Simulation summary

When LaIn2ScO6 in P1 is calculated with SevenNet-l3i5 (machine-learned potential), the enthalpy of mixing ΔH_mix from the R-3 end members In3ScO6 and La3ScO6 is 33.74 meV per atom.